DFT results

GeLaNi2Rh2 (space group No. 65)
functional: r2SCAN meta-GGA
magnetic moment per atom: 0.0 μ_B/atom

LuBiMoO6 (space group Pca21)
functional: r2SCAN meta-GGA
minimum principal piezoelectric strain coefficient for a field along the polar axis: 2.2 pC/N
k²_max (thickness-shear mode): 15.3 %
maximum e31,f: 0.88 C m⁻²
(e31,f²/ε)_max: 3.5 GPa